r²SCAN gives Pd5Ag6 [C2/m] a nearest neighbours (Pd–Pd) of 2.73 Å and a nearest neighbours (Pd–Ag) of 2.75 Å.
r²SCAN+rVV10 predicts that AuBaTe₃Tm [Cmcm, #63] has a nearest neighbours (Au–Te) of 2.74 Å, a nearest neighbours (Tm–Te) of 3.06 Å and a nearest neighbours (Ba–Te) of 3.48 Å.
r²SCAN predicts that GaHf₃Mn₂ [P4/mmm, #123] has a nearest neighbours (Hf–Mn) of 2.67 Å and a nearest neighbours (Hf–Ga) of 2.87 Å.
r²SCAN+rVV10 predicts that AgCl₈Na₂Os [P2/m, #10] has a nearest neighbours (Os–Cl) of 2.31 Å, a nearest neighbours (Ag–Cl) of 2.39 Å and a nearest neighbours (Na–Cl) of 2.64 Å.
r²SCAN predicts that Ga₄LaNb₂ [I4/mmm, #139] has a nearest neighbours (Ga–Ga) of 2.64 Å, a nearest neighbours (Nb–Nb) of 2.80 Å and a nearest neighbours (La–Ga) of 2.99 Å.
r²SCAN gives BaO₆Ti₂Zn [C2/c, #15] a nearest neighbours (Ti–O) of 1.78 Å, a nearest neighbours (Zn–O) of 1.92 Å and a nearest neighbours (Ba–O) of 2.66 Å.
r²SCAN predicts that TlPdRhF6 [P312] has a nearest neighbours (Rh–F) of 1.99 Å, a nearest neighbours (Pd–F) of 2.19 Å and a nearest neighbours (Tl–F) of 2.75 Å.
r²SCAN+U+rVV10 gives F₆H₆LiO₂Ti [C2/m, #12] a nearest neighbours (O–H) of 1.03 Å, a nearest neighbours (H–F) of 1.42 Å, a nearest neighbours (Ti–F) of 1.91 Å and a nearest neighbours (Li–F) of 1.95 Å.
r²SCAN+rVV10 gives CeRb₂S₄U [P2/m, #10] a nearest neighbours (U–S) of 2.83 Å, a nearest neighbours (Ce–S) of 2.88 Å and a nearest neighbours (Rb–S) of 3.32 Å.
r²SCAN predicts that CScSeZr [P-3m1, #164] has a nearest neighbours (Sc–C) of 2.34 Å, a nearest neighbours (Zr–C) of 2.35 Å and a nearest neighbours (Zr–Se) of 2.78 Å.
r²SCAN gives La₅Li₃O₁₂Sr₃ [Pm, #6] a nearest neighbours (Li–O) of 1.90 Å, a nearest neighbours (La–O) of 2.29 Å and a nearest neighbours (Sr–O) of 2.49 Å.
r²SCAN predicts that Ge₃La₂Pd₄Y [P-4m2, #115] has a nearest neighbours (Pd–Ge) of 2.49 Å, a nearest neighbours (Y–Pd) of 2.80 Å and a nearest neighbours (La–Ge) of 3.26 Å.
r²SCAN+rVV10 predicts that BaLa2Ge2S8 [Cc] has a nearest neighbours (Ge–S) of 2.19 Å, a nearest neighbours (La–S) of 2.85 Å and a nearest neighbours (Ba–S) of 3.07 Å.
r²SCAN+rVV10 predicts that GdSe₄SiTl [P2₁, #4] has a nearest neighbours (Si–Se) of 2.25 Å, a nearest neighbours (Gd–Se) of 2.92 Å and a nearest neighbours (Tl–Se) of 3.28 Å.
r²SCAN predicts that CaGe₄LaRh₄ [P4/mmm, #123] has a nearest neighbours (Rh–Ge) of 2.44 Å, a nearest neighbours (Ca–Ge) of 3.22 Å and a nearest neighbours (La–Ge) of 3.26 Å.
r²SCAN predicts that Sc2HfSe4 [Cmmm] has a nearest neighbours (Sc–Se) of 2.68 Å and a nearest neighbours (Hf–Se) of 2.70 Å.
r²SCAN predicts that Ag₂Cs₃F₉Na [P-3m1, #164] has a nearest neighbours (Ag–F) of 2.12 Å, a nearest neighbours (Na–F) of 2.32 Å and a nearest neighbours (Cs–F) of 3.07 Å.
r²SCAN gives Co₃Ni₃Si₂ [R3m, #160] a nearest neighbours (Co–Si) of 2.37 Å, a nearest neighbours (Co–Ni) of 2.39 Å and a nearest neighbours (Ni–Si) of 2.40 Å.
r²SCAN predicts that ScPtSi3 [Cmmm] has a nearest neighbours (Pt–Si) of 2.31 Å, a nearest neighbours (Si–Si) of 2.31 Å and a nearest neighbours (Sc–Si) of 2.98 Å.
r²SCAN gives YSc2Au4Si4 [Immm] a nearest neighbours (Si–Si) of 2.38 Å, a nearest neighbours (Au–Si) of 2.45 Å, a nearest neighbours (Sc–Si) of 2.91 Å and a nearest neighbours (Y–Si) of 3.05 Å.
r²SCAN gives AsHoOZn [P4/nmm, #129] a nearest neighbours (Ho–O) of 2.23 Å and a nearest neighbours (Zn–As) of 2.53 Å.
r²SCAN predicts that Hf₂NbSb [P4/mmm, #123] has a nearest neighbours (Hf–Nb) of 2.99 Å and a nearest neighbours (Hf–Sb) of 3.02 Å.
r²SCAN predicts that Li₄PuSe₈Y₃ [R-3m, #166] has a nearest neighbours (Li–Se) of 2.83 Å, a nearest neighbours (Y–Se) of 2.86 Å and a nearest neighbours (Pu–Se) of 2.91 Å.
r²SCAN+rVV10 predicts that RbAtBr2 [R-3m] has a nearest neighbours (At–Br) of 2.79 Å and a nearest neighbours (Rb–Br) of 3.41 Å.
r²SCAN+rVV10 gives C12H12F4O8Zn [P-1] a nearest neighbours (H–O) of 0.99 Å, a nearest neighbours (H–C) of 1.09 Å, a nearest neighbours (C–O) of 1.24 Å, a nearest neighbours (C–F) of 1.33 Å, a nearest neighbours (C–C) of 1.38 Å and a nearest neighbours (Zn–O) of 2.08 Å.
r²SCAN predicts that Ca₃EuI₂N₂ [P3m1, #156] has a nearest neighbours (Ca–N) of 2.50 Å, a nearest neighbours (Eu–N) of 2.56 Å and a nearest neighbours (Ca–I) of 3.27 Å.
r²SCAN gives Ag₃Cl₂F [Cmc2₁, #36] a nearest neighbours (Ag–F) of 2.35 Å and a nearest neighbours (Ag–Cl) of 2.67 Å.
r²SCAN predicts that Cu₂LaO₇Ra₂Tl [Pmm2, #25] has a nearest neighbours (Cu–O) of 1.97 Å, a nearest neighbours (Tl–O) of 2.11 Å, a nearest neighbours (La–O) of 2.52 Å and a nearest neighbours (Ra–O) of 2.71 Å.
r²SCAN predicts that AuSb₂Sc [Cm, #8] has a nearest neighbours (Au–Sb) of 2.83 Å and a nearest neighbours (Sc–Au) of 2.92 Å.
r²SCAN gives Ti3Zn3O [Fd-3m] a nearest neighbours (Ti–O) of 2.11 Å and a nearest neighbours (Zn–Zn) of 2.47 Å.
r²SCAN predicts that Ag2Au3 [I4/mmm] has a nearest neighbours (Ag–Ag) of 2.89 Å and a nearest neighbours (Au–Au) of 2.89 Å.
r²SCAN gives Ge₇Nb₁₀ [P-3m1, #164] a nearest neighbours (Nb–Ge) of 2.52 Å and a nearest neighbours (Nb–Nb) of 2.69 Å.